First-principles data

Q: What does r²SCAN+rVV10 give for a 4-atom Ir cluster on bare monoclinic WO3(001) (lowest flat-lying form)?
A: The shortest Ir-Ir distance in the cluster is 2.30 Å, the nearest-neighbor distance to a surface O atom is 1.97 Å, the q$_B$(cluster) is 1.39 e, the cluster net spin magnetic moment from Hirshfeld analysis is 3.7 μ_B and the cluster–substrate binding energy excluding the relaxation of the detached cluster (positive = bound) is 6.53 eV.